Calculated properties

gas-phase dissociative electron attachment e⁻ + AlCl(OiPr) → Al(OiPr) + Cl⁻
functional: ωB97M-V//ωB97X-D3(BJ)
remark: not checked against measurements
thermodynamic threshold (T = 0 K): -0.77 eV

the gas-phase dissociative ionization e⁻ + AsH2Br → AsH2⁺ + Br + 2 e⁻
functional: B2GP-PLYP-D3(BJ)//ωB97X-D3(BJ)
remark: not checked against measurements
thermodynamic threshold (T = 0 K): 11.91 eV